DFT results

Q: What does HISS give for an O vacancy with 2 neighboring O replaced by 2 N, near the a-HfO2/a-InGa3Zn2O8 interface (0.7 Å into the amorphous InGa3Zn2O8 from interface 1) (remark: one site in one model; a metastable level in HSE06; the glass itself may hold the carrier; involves a charge at which two N have bonded as N2 or its anion; the defect moves or rebonds away from this site; includes a wider rearrangement of the stack; the same calculation in HSE06 missed its lab check)?
A: The transition level above valence band of amorphous InGa3Zn2O8 (+5/+4) is 3.56 eV and the transition level above valence band of amorphous InGa3Zn2O8 (+4/+3) is 3.62 eV.